DFT results

Formula, Symmetry, Case, Functional, N(E) within ~0.4 eV of EF [states/eV per atom]
Au5In6Sb4, P1, "neutral Au vacancy (site 4 of 5), 30-atom cell", HSE12s, 0.337